Calculations on an isolated CH4 molecule on unsupported graphene with a V_10 pore (two fused hexagons removed) terminated by 8 H atoms, one per edge atom with r²SCAN+rVV10 yield a zero-point correction to the energy relative to the free gas (at the transition state for passing through) of 0.063 eV.